DFT results

formula & symmetry & case & functional & remark & defect formation energy [eV] \\
\hline
InAlAsSb & R3m & neutral Al-on-In antisite, 28-atom cell, from the pure elements & RPBE & doubtful: it includes the strain energy of another functional's geometry & -0.5 \\